## H-terminated Si(111) with one H per top-layer Si atom, etch step (*Si)3SiI + I(g) → (*Si)2SiI2 + *Si• (I• breaking the Si-Si back bond), 1.15 nm² cell
r2SCAN+rVV10 results
remark: not checked against measurements; without the halogen atom's spin-orbit coupling
adsorption energy before reaction (negative if bound): -0.48 eV

## a shorted capacitor of wurtzite Al0.67Sc0.33N (0001) on Pt(111) and under Pd(111), 8 cation planes thick, ordered alloy with zigzag chains of the rarer cation, fcc Pt and fcc Pd strained to fit the film, abrupt single-domain model, polarized toward the top interface
LDA on r2SCAN+rVV10 geometries results
remark: the same calculation in HSE06 missed its lab check
Schottky barrier for electrons Φ_Bn (P away from the contact): 1.47 eV
electron barrier Φ_e at the interface with positive bound polarization charge: 1.47 eV
hole barrier height for polarization directed away from the interface: 1.27 eV
Φ_p (P pointing toward the interface): 1.27 eV

## NiSi2 in Fm-3m, Be on Si's site
RPBE on r2SCAN geometries results
remark: not checked against measurements
solution energy of Be relative to bulk Be and bulk Si: -0.44 eV

## anatase TiO₂, interstitial Ni (Niᵢ) diffusion, path: the lowest for long-range travel, charge +2
DFT-HSE06 results
remark: a rival form or path lies close; the supercell may bias an open shell's anisotropy; not checked against measurements
dE_m/dε for in-plane biaxial strain, (001) plane (ε > 0 in tension): 54 meV/%
(∂E_m/∂ε)_min over orientations, uniaxial stress along [100], tension positive: -47 meV/%
highest change in migration barrier per unit tensile strain over all orientations, uniaxial stress along [100]: 90 meV/%

## amorphous In-Zn oxide (In:Zn = 1:1), Zn atom (bonded to 4 O; 3.99 Å from the defect) at interstitial H (charge -1; as H on metal; nearest metals Zn at 1.6 Å, Zn at 1.6 Å, In at 2.9 Å, In at 2.9 Å and In at 3.2 Å)
LAK on r2SCAN geometries results
remark: such values missed their lab check; a learned potential made the glass; usually not the lowest form at this charge; includes a lasting rearrangement of the glass
⁶⁷Zn quadrupole coupling C_Q (eQV_zz/h): 24.9 MHz

## polar orthorhombic HfO₂ (space group Pca2_1) with 3.12% of the cations replaced by Mg and 6.25% by Ta, stress-free, one quasi-random Hf29Ta2MgO64 cell, lowest unconstrained path found for polarization reversal in 32 formula units
DFT (LDA) results
remark: not checked against measurements
ferroelectric switching barrier: 54.5 meV per formula unit

## normal spinel MgAl₂O₄, Ta at the Mg position (Ta_{Mg})
DFT-HSE06 results
shortest Ta–O bond length, q = +3: 1.84 Å
off-center distance of the Ta dopant, charge state +3: 0.00 Å
shortest Ta–O bond length, q = +2: 1.92 Å
off-center distance of the Ta dopant, charge state +2: 0.01 Å
shortest Ta–O bond length, q = +1: 2.00 Å
off-center distance of the Ta dopant, charge state +1: 0.01 Å

## bare Ru(0001), Cl atom (in Cl3Si; bonded to Si) of the adsorbed product of the step SiCl4 → SiCl3* + Cl*, coverage 0.99 per nm²
RPBE ΔSCF on r2SCAN+rVV10 geometries results
remark: its lab check passed, but had no case like this; the product may have lower forms
Cl 2p3/2 core-level binding energy relative to E_F (calibrated against one experimental peak): 199.15 eV

## gaseous Os(C20H28) (C20H28 has SMILES CC(C)(C)C([c-]1cccc1)C([c-]1cccc1)C(C)(C)C), from the crystal with space group Pbca, 8 formula units per primitive cell, hypothetical packing copied from the Ru analogue
rev-vdW-DF2 results
total dipole moment μ_tot: 1.48 D
average Os–C bond length: 2.181 Å

## the aqueous cleavage of the Si-Si bond of Si(OH)3-SiH2SiH3 (a cluster model of silicon) by OH⁻, 3 further explicit waters, etchant at 1 mol/L, associative path
PBE0-D3(BJ)/SMD//B3LYP-D4 results
remark: this method missed its lab check; the change with temperature is unreliable
log₁₀(k_TST/s⁻¹) per bond (80 °C, [etchant] = 1 M): 4.5

## rock-salt AlN co-doped with 2.08 at.% Li and 4.17 at.% Hf (cation basis), stress-free, one quasi-random Al45Hf2LiN48 cell
DFT-r2SCAN results
remark: the same calculation in r2SCAN+rVV10 missed its lab check
energy referenced to the wurtzite polymorph: 303.8 meV per formula unit

## TiSi₂ in P6₂22, no. 180, C40 structure, in tension along [10-10], other stresses relaxed
DFT-r2SCAN results
elastic strain energy per atom under a tensile strain of 1%: 1.4 meV atom⁻¹
elastic strain energy per atom under a tensile strain of 2.5%: 8.3 meV atom⁻¹
elastic strain energy per atom under a tensile strain of 5%: 30.9 meV atom⁻¹
elastic strain energy per atom under a tensile strain of 7.5%: 64.7 meV atom⁻¹
elastic strain energy per atom under a tensile strain of 10%: 106.5 meV atom⁻¹
elastic strain energy per atom under a tensile strain of 12.5%: 153.5 meV atom⁻¹

## an extra Ag atom in organosilicate glass (SiCOH) with two methyl groups to three Si, charge +2, Fermi level at mid-gap, mean over cells' lowest sites
PBEsol on r2SCAN geometries results
remark: not checked against measurements; the glass is a bond-switching model
solution energy with bulk silver as the reference state: 6.19 eV
solution energy with a gas-phase Ag atom as reference: 3.10 eV

## the transition state of the gas-phase protolysis Hf(CH3O)I3 + CH3OH → Hf(CH3O)2I2 + HI, singlet path
ωB97X-D3(BJ) results
imaginary frequency ν‡ (absolute value): 317 1/cm
Hirshfeld charge of the first reactant fragment: 0.04 e

## wurtzite AlN, Ca–Zr complex (Ca_{Al}–Zr_{Al}), charge +1, spin 1/2, about C1 symmetry, nucleus: Al with 4 N at 1.86 to 1.94 Å, 1.94 Å from the atom with the most spin
DFT-HSE06 results
²⁷Al C_Q: 9.66 MHz
EFG asymmetry parameter η: 0.39
Voronoi atomic spin population ρ: -0.001 electrons
s-orbital spin population in the atom's PAW sphere: -0.002 electrons
local p-channel spin population (PAW-sphere projection): -0.005 electrons
integrated d spin density inside the atomic PAW sphere: 0.003 electrons

## zinc-blende ZnS in F-43m, no. 216, P at the S position (P_{S}), charge -1, Td symmetry, local vibrational mode: the 2nd highest of 2, mostly of atoms other than the defect's P, in a phonon gap
RPBE at r2SCAN's lattice results
remark: its lab check passed, but had no case like this
harmonic mode frequency ω (64-site supercell, Brillouin zone sampled at one point): 224 1/cm

## antipolar orthorhombic (Pbca) Hf0.5Zr0.5O2 with Sn on 6.25% of the cation sites, clamped to the polar phase's (001) plane at -2% biaxial strain, in its own lowest orientation, one quasi-random Hf15Zr15Sn2O64 cell
DFT (LDA) results
remark: not checked against measurements
short lattice constant of the pseudocubic cell: 4.896 Å
intermediate edge length of the pseudocubic cell: 5.097 Å
longest pseudocubic lattice constant: 5.196 Å

## amorphous In-Ga oxide (In:Ga = 1:2), Ga atom (bonded to 4 O; to 5 O without the defect; 3.27 Å from the defect) at interstitial H (charge -1; as H on metal; nearest metals Ga at 1.5 Å, Ga at 2.8 Å, Ga at 3.0 Å, Ga at 3.3 Å and In at 3.4 Å)
LAK on r2SCAN geometries results
remark: such values missed their lab check; a learned potential made the glass; usually not the lowest form at this charge
⁷¹Ga QCC (C_Q): 13.9 MHz

## a-GaZnO (Ga:Zn = 5:1), O atom (bonded to 3 Ga; to 2 Ga without the defect; 3.46 Å from the defect) at an O vacancy holding two H (charge 0; as two H on metals; the missing O was bonded to 3 Ga; nearest metals Ga at 1.9 Å, Ga at 2.1 Å, Ga at 2.6 Å, Ga at 3.0 Å and Ga at 3.4 Å)
DFT-r2SCAN results
remark: such values missed their lab check; a learned potential made the glass
oxygen-17 quadrupolar coupling C_Q: 5.13 MHz
EFG asymmetry parameter η: 0.62

## a-In–Ga–Zn–O with cation ratio In:Ga:Zn = 3:2:1, O atom (neighbours Ga at 1.86 Å (which has 4 O), Ga at 1.98 Å (5 O), In at 2.18 Å (6 O), In at 2.26 Å (5 O); 3.97 Å from the defect) at an O vacancy (charge 0; the missing O was bonded to 2 In and 1 Ga; nearest metals In at 1.7 Å, In at 1.9 Å, Ga at 2.6 Å, Ga at 3.1 Å and Ga at 3.4 Å)
r2SCAN with a full core hole results
remark: such values missed their lab check; a learned potential made the glass
O K-edge XANES onset shift (same atom, with defect minus without): -0.18 eV
shift in the center of gravity of the O K-edge absorption relative to the same atom without the defect: -0.04 eV

## CuCl(110) slab, ligand transfer Cl* + SiI(CH3)3 → I* + SiCl(CH3)3, which hands I to a top Cu atom (originally bonded to 3 Cl), 1.60 nm² cell
transition-state theory on r2SCAN+rVV10 results
remark: this method missed its lab check on barriers; the whole slab distorted, so it may not be the real surface
lg(r/s⁻¹) per free surface site at 150 °C, starting from the gas at a pressure of 1 Torr: -4.5
lg(r/s⁻¹) per free surface site at 250 °C, starting from the gas at a pressure of 1 Torr: -3.6
lg(r/s⁻¹) per free surface site at 350 °C, starting from the gas at a pressure of 1 Torr: -3.0
log10 of the surface reaction rate constant in s⁻¹ at 150 °C, from the adsorbed state: -0.8
log10 of the surface reaction rate constant in s⁻¹ at 250 °C, from the adsorbed state: 1.6
log10 of the surface reaction rate constant in s⁻¹ at 350 °C, from the adsorbed state: 3.3

## ZrB₂ in P6/mmm, no. 191, Cl interstitial (Clᵢ), most stable site, Cl next to 2 B
DFT-r2SCAN results
Bader charge on Cl: -1.46 e
Cl Bader volume: 13.6 Å^3

## 2H-MoSe₂, Sc at the Mo position (Sc_{Mo})
r2SCAN+rVV10 with HSE06 band edges results
remark: less sure for a partly filled d or f shell; this method missed its lab check
(-/0) level relative to the valence band maximum: 0.34 eV
(-/0) level's depth below the conduction band minimum: 1.05 eV
(2-/-) level relative to the valence band maximum: 0.80 eV
(2-/-) level's depth below the conduction band minimum: 0.59 eV

## W(110) without adsorbates, one impact of a neutral 75 eV Ar atom, incident along the normal, aimed at a point 0.1 Å from the middle of the widest gap between the top atoms, on a line that passes 1.57 Å from W at the top and 1.73 Å from W at the top, slab at 0 K, depths below the host's highest atom, negative above it
r2SCAN molecular dynamics results
remark: one trajectory, not a mean
kinetic energy of the target slab 22.2 fs into the simulation: 2.10 eV
kinetic energy of the target slab 26.7 fs into the simulation: 5.77 eV
kinetic energy of the target slab 31.5 fs into the simulation: 16.71 eV
kinetic energy of the target slab 74.8 fs into the simulation: 38.90 eV
kinetic energy of the target slab 183.5 fs into the simulation: 21.43 eV
kinetic energy of the target slab 248.4 fs into the simulation: 21.94 eV